{"formula": "wurtzite gallium nitride", "sg": "P6_3mc, #186", "case": "Fe_Ga–In_Ga, charge 0, spin 5/2, about Cs symmetry, nucleus: Ga with 4 N at 1.94 to 1.95 Å, 3.17 Å from the atom with the most spin, mean of 2 alike", "xc": "HSE06 hybrid DFT", "remark": "the isotropic part lacks core polarization", "principal value of A(⁶⁹Ga) closest to zero [MHz]": 4.75, "intermediate-magnitude principal value of the ⁶⁹Ga hyperfine tensor [MHz]": 5.54, "⁶⁹Ga principal hyperfine coupling constant (largest in magnitude) [MHz]": 7.91}
{"formula": "cubic gallium arsenide", "case": "Ir_Ga, charge 0, spin 1, about Cs symmetry, nucleus: Ga with 4 As at 2.45 to 2.46 Å, 4.01 Å from the atom with the most spin, mean of 2 alike", "xc": "HSE06 hybrid DFT", "remark": "the ground state is unsure; the isotropic part lacks core polarization", "principal value of A(⁶⁹Ga) closest to zero [MHz]": 45.4, "intermediate-magnitude principal value of the ⁶⁹Ga hyperfine tensor [MHz]": 46.1, "⁶⁹Ga principal hyperfine coupling constant (largest in magnitude) [MHz]": 54.6}
{"formula": "β-gallium oxide", "sg": "C2/m, #12", "case": "Be_Ga–Hf_Ga, charge +1, spin 1/2, on the Ga site with 4 O at a mean 1.84 Å and the Ga site with 6 O at a mean 2.00 Å, about C1 symmetry, nucleus: Ga with 6 O at 1.92 to 2.11 Å, 2.11 Å from the atom with the most spin", "xc": "HSE06 hybrid DFT", "remark": "the isotropic part lacks core polarization", "principal value of A(⁶⁹Ga) closest to zero [MHz]": -44.8, "intermediate-magnitude principal value of the ⁶⁹Ga hyperfine tensor [MHz]": -45.2, "⁶⁹Ga principal hyperfine coupling constant (largest in magnitude) [MHz]": -47.4}
{"formula": "3C-gallium phosphide", "case": "Ta_Ga, charge 0, spin 1, about Td symmetry, nucleus: Ga with 4 P at 2.35 to 2.37 Å, 3.89 Å from the atom with the most spin, mean of 12 alike", "xc": "HSE06 hybrid DFT", "remark": "the isotropic part lacks core polarization", "principal value of A(⁶⁹Ga) closest to zero [MHz]": 80.5, "intermediate-magnitude principal value of the ⁶⁹Ga hyperfine tensor [MHz]": 80.6, "⁶⁹Ga principal hyperfine coupling constant (largest in magnitude) [MHz]": 89.1}
{"formula": "IGZO (InGaZnO4)", "sg": "P2/m, #10", "case": "W_Ga, Ga and Zn ordered in rows, charge +1, spin 1, about Cs symmetry, nucleus: Ga with 4 O at 1.88 to 1.90 Å, 3.19 Å from the atom with the most spin", "xc": "HSE06 hybrid DFT", "remark": "the isotropic part lacks core polarization", "principal value of A(⁶⁹Ga) closest to zero [MHz]": 115, "intermediate-magnitude principal value of the ⁶⁹Ga hyperfine tensor [MHz]": 115, "⁶⁹Ga principal hyperfine coupling constant (largest in magnitude) [MHz]": 121}